First-principles data

Mn substituting for Al in AlTlS2 in P63/mmc (1 in 8) was studied in r²SCAN, where its energy of substitution equals 1.00 eV.
S on the N site in H4NF in P63mc (site fraction 1/6) was studied in WC (remark: doubtful), where its energy of substitution equals 6.07 eV.
Na on the Mg site in MgGaAlO4 in Imma (site fraction 1/4) was studied in GGA-PBE, where its energy of substitution equals 4.58 eV.
O on the N site (next to 4 In and 2 Y) in YIn3N4 in Pm-3m (site fraction 1/16) was studied in r²SCAN (remark: doubtful: it includes the strain energy of another functional's geometry), where its energy of substitution equals -3.04 eV.
Within GGA-PBEsol, Ag on the Cd site in Cd2AsP3 in C2 (site fraction 1/8) is found to have an energy of substitution of 0.91 eV.
N substituting for S in TiMoS2Se2 in P-6m2 (1 in 8) was studied in PBE+D3(BJ), where its energy of substitution equals 1.43 eV.
Within GGA-PBEsol, Ge on the Si site (5-fold site) in SrAuSi3 in I4mm (site fraction 1/15) is found to have an energy of substitution of 0.10 eV.
Within GGA-PBE, Pb on the Ga site in cubic gallium mononitride (site fraction 1/27) is found to have an energy of substitution of 4.26 eV.